First-principles data

compound & case & method & remark & result \\
\hline
decomposition of surface-bound BHI to surface-bound BH and iodine adatom on Mo(321) & - & optB88-vdW//rev-vdW-DF2 & the same calculation in rev-vdW-DF2 missed its lab check & E$_{a}$ from the adsorbed reactant 0.01 eV \\
amorphous SiO$_{2}$ with 4.1×10¹⁴ OH/cm² & reaction O-H* + RuO4 → O-RuO3(OH)* at a full inhibitor layer of 1,2,4-triazole (bound by triazole + OH* → C2H2N3* + H2O; 3.4 per nm²), 1.45 nm² cell & optB88-vdW//r2SCAN+rVV10 & not checked against measurements; one patch of a glass that a learned potential made; the slab has a lower form & energy of the adsorbed products relative to the separated reactants 1.20 eV \\
underdense amorphous InGaZnO$_{4}$ of density 4.75 g/cm³ & O atom (bonded to 1 In and 2 Zn; 3.08 Å from the defect) at an O vacancy holding one H (charge -1; as H on metal; the missing O was bonded to 1 In and 2 Ga; nearest metals Ga at 1.6 Å, Ga at 1.8 Å, In at 2.3 Å, Zn at 3.2 Å and Zn at 3.2 Å) & HSE06 on r2SCAN geometries & such values missed their lab check; a learned potential made the glass; metals trap two of the electrons, and in HSE06 such forms are almost never as stable as charge +1 & electric quadrupole coupling constant C_Q of the O-17 nucleus 4.10 MHz \\
amorphous HfO$_{2}$ with 6.7×10¹⁴ OH/cm² & full inhibitor layer of (diethylamino)trimethylsilane (bound by SiMe3(NEt2) + H* → SiC3H9* + C4H11N), 1.19 nm² cell, 2.5 molecules per nm² & rev-vdW-DF2//r2SCAN+rVV10 & r2SCAN+rVV10 missed its lab check on layers' densities and losses; one patch of a glass that a learned potential made & mean energy of reaction per molecule -0.86 eV; reaction energy of re-inserting the least stable molecule into the layer -0.66 eV \\
thermal ALD of Ir on Ir(111) from Ir(MeCp)(cod), then (CH3)2NNH2 & doses: 10 Pa for 2 s then 100 Pa for 10 s, with 5 s purges, cod: 1,5-cyclooctadiene & a mean-field microkinetic model on rev-vdW-DF2 (worse than guessing on published processes) & this model missed its lab check; the model has no sink for the precursor's carbon, so any that stays limits growth; no growth of Ir, with solid C favoured; that may be false, as this functional puts deposition too far uphill & net Ir loading per cycle at T = 100 °C 0.00 atoms/nm²; net Ir loading per cycle at T = 200 °C 0.00 atoms/nm²; net Ir loading per cycle at T = 400 °C 0.00 atoms/nm² \\
CH$_{2}$C(CH$_{2}$)CH$_{2}$O adsorbed on the Ru(10$\bar{1}$5) surface & - & rev-vdW-DF2 & - & net charge of the adsorbed species by Bader analysis -0.68 e; adsorbate-induced work function change, one adsorbate per 1.35 nm² -0.29 eV; highest harmonic vibrational frequency of the adsorbate 3106 cm⁻¹ \\
non-crystalline Si$_{3}$N$_{4}$ with 4.3 surface NH$_{2}$ and 4.3 surface NH per square nanometer & reaction N-H* + Hf(OtBu)4 → N-Hf(OtBu)3* + tBuOH (Hf(OtBu)4 = tetrakis(tert-butoxo)hafnium) at a full inhibitor layer of butanal (bound by butanal → C4H8O*; 0.9 per nm²), 1.16 nm² cell, gas at 10 Pa & transition-state theory on optB88-vdW//r2SCAN+rVV10 & not checked against measurements; an unconfirmed saddle; crowded by its periodic images; its edge-sharing tetrahedra may be unusually reactive; one patch of a glass that a learned potential made; the separated products may be too high; the slab has a lower form; with estimated vibrations & log₁₀ of the net reaction rate per surface site (s⁻¹) at 150 °C, side reactions ignored 2.1; log₁₀ of the net reaction rate per surface site (s⁻¹) at 250 °C, side reactions ignored 3.2; log₁₀ of the net reaction rate per surface site (s⁻¹) at 350 °C, side reactions ignored 1.9 \\
Si dangling bond (backed by two N and one O) with added H near the interface of SiO2 on Si3N4 & 0.7 Å into the amorphous Si3N4 from interface 2 & DFT (r2SCAN) & one site in one model; a lower structure may be missing; not checked against measurements & detachment energy of hydrogen as a free atom, with the charge state staying at 0 4.04 eV; detachment energy of hydrogen as a free atom when the Fermi level lies at midgap of amorphous Si$_{3}$N$_{4}$ 3.97 eV; E$_{b}$(H) at E$_{F}$ = E$_{C}$ of a-Si$_{3}$N$_{4}$ (vs. free H atom, E$_{b}$ > 0 means bound) 2.20 eV \\
pristine p(2×2)-reconstructed Si(100) with buckled dimers & surface Si atom (bonded to 2 Si, and to Cl and P of the adsorbate; 0.1 Å below the adsorbate-free surface's top heavy atom) beside reacted PCl3 (split into P (on Si) and 3 × Cl (on Si)), coverage 0.85 per nm² & PBEsol ΔSCF on r2SCAN+rVV10 geometries & its lab check passed, but had no case like this; other products may be lower & E$_{B}$(Si 2p3/2) (adsorbate-free surface E$_{vac}$ = 0, calibrated to one experimental line) 105.32 eV; Si 2p3/2 binding energy shift relative to the substrate peak 0.98 eV \\
rutile-structured TiO$_{2}$ & (001) film at +2% biaxial strain, space group I-4, the ideal rutile cell's axes a ≤ b & DFT-PBEsol & not checked against measurements & unit cell parameter a 4.685 Å; b 4.685 Å; lattice parameter c 2.910 Å; V/Z 31.94 Å³ \\
removal of one hydrogen atom from an isolated HNiPr$_{2}$ molecule to leave NiPr$_{2}$ & parent molecule: diisopropylamine & ωB97M-V//ωB97X-D3(BJ) & not checked against measurements & bond dissociation energy at 0 K 3.97 eV \\
gas-phase DEA reaction WO$_{2}$I + e⁻ → WOI + O⁻ & - & B2GP-PLYP-D3(BJ)//ωB97X-D3(BJ) & not checked against measurements & thermochemical threshold E$_{th}$(0 K) 5.95 eV \\